Simulation summary

Task: estimate the r2SCAN+rVV10 result for a surface Zr atom (bonded to 6 O, and to F of the adsorbate; 1.3 Å below the adsorbate-free surface's top heavy atom) beside reacted SiMe3F (split into C3H9Si (on O) and F (on Zr)) on bare monoclinic-phase ZrO<sub>2</sub> (-111) substrate (adsorbed at a surface density of 0.75 × 10¹⁴ per cm²) (remark: other products may be lower).
Answer: d<sub>min</sub>(Zr–O) 2.06 angstrom, length of the longest zirconium–oxygen bond 2.25 angstrom and r(Zr_surf–F_ads) 2.06 angstrom

Task: estimate the rev-vdW-DF2 result for SiH2CH3 adsorbed on Si-terminated tetragonal MoSi2(112) precovered with 16.9 F per nm² (1.24 nm² cell) (remark: the surface itself rearranges; the layer rearranges into a higher form than its reference, and a lower one may exist; an adsorbed state may be short-lived; the layer has a lower arrangement that the search missed; may include a further rebuilding of the surface).
Answer: nearest-neighbor distance from adsorbate Si to surface Si 2.44 angstrom, internal C-H bond length of the adsorbate 1.10 angstrom, internal C-Si bond length of the adsorbate 1.88 angstrom and internal Si-H bond length of the adsorbate 1.49 angstrom

Q: What does ωB97M-V/SMD//B3LYP-D4 give for the reaction of HF with SiF<sub>3</sub>–OSiH<sub>3</sub> (model compound for SiO<sub>2</sub>) that cleaves the Si–O linkage in aqueous solution (2 extra explicit H2O, [etchant] = 1 M, associative pathway) (remark: this method missed its lab check)?
A: The gas-phase electronic contribution to ΔG‡ at 25 °C is 45.2 kJ/mol, the continuum solvation component of the Gibbs free energy barrier at 25 °C is -72.5 kJ/mol, the ΔZPVE term in ΔG‡ (25 °C) is 12.9 kJ/mol, the thermal enthalpy term ΔH‡_therm of the Gibbs energy of activation at 25 °C is -5.0 kJ/mol and the contribution of the entropy of activation to ΔG‡ at 25 °C (−TΔS‡) is 61.9 kJ/mol.

Q: What does harmonic transition-state theory on rev-vdW-DF2 give for (CH3)2NNH2* dissociation to CH3N(CH2)NH2* + H* on N(CH3)2/Mo(110) with 4.5 N(CH3)2 species/nm² (1.12 nm² of surface per periodic cell) (remark: this method missed its lab check on clean surfaces' barriers; the layer rearranges into a higher form than its reference, and a lower one may exist; the barrier may be too high, as the path starts above the reactants' lowest state; may be too fast, as any rise to the separated fragments isn't counted)?
A: The log10 k<sub>f</sub>(200 °C) in s⁻¹ is 4.7, the log10 k<sub>f</sub>(300 °C) in s⁻¹ is 6.1 and the log10 k<sub>f</sub>(400 °C) in s⁻¹ is 7.0.